Simulation summary

vdW-DF-cx run on Y2NiZn, film with its surfaces parallel to the (110) planes, around 10 angstroms thick, outermost yttrium swapped out for copper finished: density of states within about 0.2 eV of the Fermi level = 0.536 states/eV per atom
SCAN run on SnGe5Si8 in Cm, neutral Si vacancy (site 4 of 8), 42-atom cell (remark: doubtful: the moment doesn't fit the electron count, so bands are partly filled on this k-mesh) finished: calculated gap between filled and empty levels = 0.000 eV
HSE06 run on CsAgSnCl6 in P312, neutral Xe interstitial, 27-atom cell finished: calculated widest gap near the Fermi level = 3.744 eV, calculated gap between filled and empty levels = 3.744 eV
MACE-MPA-0 (machine-learned potential) run on In2Al5P3Sb4 in No. 160 finished: bulk modulus = 61 GPa
optB88-vdW run on YZnSn2 in No. 129, (100) surface plane, film 6.5 angstroms in thickness finished: calculated band gap = 0.00 eV
r2SCAN run on Fe8Si in No. 139 (remark: doubtful: it relaxed to a cell whose proportions differ from the given one's by over 8%) finished: formation energy = -0.04 eV per atom
PBEsol run on Mn2Co2Ni2Au2N in No. 69 finished: formation energy = -0.04 eV per atom
HSE06 run on Ti3TaSn2 in No. 164, (10-10) surface plane, film 16.1 angstroms in thickness finished: work function = 4.21 eV
HSE06 run on Cu6As2PS7 in No. 6, far configuration finished: density of states within about 0.4 eV of the Fermi level = 0.203 states/eV per atom
r2SCAN run on TiCo6Al5 in No. 65, neutral Al vacancy (V_Al) (site 3 of 3), 36-atom host supercell finished: density of states within about 0.4 eV of the Fermi level = 0.439 states/eV per atom
r2SCAN+rVV10 run on CaMgCu2P2 in No. 164, neutral interstitial Ca (Ca_i), 24-atom host supercell finished: density of states within about 0.4 eV of the Fermi level = 0.236 states/eV per atom
SevenNet-l3i5 (machine-learned potential) run on Ag4Cu5 in No. 156 finished: formation energy = 0.09 eV per atom
r2SCAN+rVV10 run on Hf2TaIr in P4/mmm, (110) surface, 4.6 Å film finished: work function = 4.18 eV
HSE12 run on Sc5Ir4In in No. 123, (101) surface plane, film 9.2 angstroms in thickness finished: calculated band gap = 0.00 eV
r2SCAN run on cesium hexachlororuthenate(IV) (Cs2RuCl6) in No. 225, (110) surface plane, film 7.2 angstroms in thickness finished: electron affinity = 5.53 eV
r2SCAN run on NbIr2 in No. 2 finished: density of states within about 0.4 eV of the Fermi level = 0.653 states/eV per atom
r2SCAN run on Pt2Ni12Si7 in No. 174, Co dopant on a Ni site (Co_Ni) (site 4 of 4), 8.33% Co substitution finished: density of states within about 0.4 eV of the Fermi level = 0.449 states/eV per atom, spin polarisation near the Fermi level = -7.77 %, net spin moment of the cell = 0.994 μB, largest spin moment on one atom = 1.167 μB
HSE06 run on Sc5Ni4Zn in No. 123, (110) surface plane, film 8.9 angstroms in thickness finished: work function = 3.55 eV
HSE06 run on Sr3GeO in No. 74, Si dopant on a Ge site (Si_Ge), 1/8 substitution (remark: doubtful: it includes the strain energy of another functional's geometry) finished: substitution energy = 0.54 eV
rev-vdW-DF2 run on SrAuP in No. 187 finished: density of states within about 0.4 eV of the Fermi level = 0.186 states/eV per atom
BEEF-vdW run on Pt2Au2Cu3 in P-1, In substituting for Au, 1 in 8 finished: density of states within about 0.4 eV of the Fermi level = 0.399 states/eV per atom
PBEsol run on Lu3Te2SeH3 in No. 155 finished: hole mass (harmonic mean over directions) = 0.147 m_e, shear modulus (Hill average) = 64.29 GPa, Young's modulus (Hill average) = 153.7 GPa, highest zone-centre vibration of the computed cell = 1069 cm⁻¹, energy of mixing from LuTeH and LuSeH in the P-6m2 structure = 23.96 meV/atom, Poisson's ratio (Hill average) = 0.195
r2SCAN run on Sc3In3Al2N8 in No. 156, neutral Sc vacancy (V_Sc), 32-atom host supercell finished: mean outward shift of the defect site's first shell of neighbours = 0.247 Å, largest shift of a host atom = 0.294 Å
r2SCAN+D3(BJ)-ATM run on In2AlNAs2 in P3m1, (11-20) surface, 3.9 Å film finished: surface energy = 0.56 J/m²
HSE06 run on V3Cr in C2/m finished: calculated band gap = 0.00 eV
PBEsol+DMFT run on Ta3Fe8Sn in No. 160 finished: calculated band gap = 0.00 eV
HISS run on In2MnZr2S6 in No. 12, (010) surface plane, film 16.3 angstroms in thickness (remark: not the ground state) finished: largest spin moment on one atom = 4.585 μB
PBEsol run on Sr2Pt4Zn3Ga in No. 115, neutral Ga-on-Zn antisite defect (Ga_Zn) (4-fold site), relative to the pure elements, supercell of 30 atoms finished: formation energy = -0.43 eV
HSE06 run on Co3Cu in No. 166, (11-20) surface plane, film 6.1 angstroms in thickness (remark: doubtful: the cells may be in different spin or electronic states, so their differences needn't come from the stated change) finished: magnetic moment = 1.46 μB per atom
PBEsol run on Sr2YCu3O6 in P4/mmm, (101) surface, 7.1 Å film finished: surface energy = 0.87 J/m²
BEEF-vdW run on La3Cu2Sn2 in No. 71 finished: magnetic moment = 0.00 μB per atom
r2SCAN run on Ca4IrCu in C2/c, neutral Ca-on-Cu antisite, 24-atom cell, from the pure elements finished: formation energy = 1.71 eV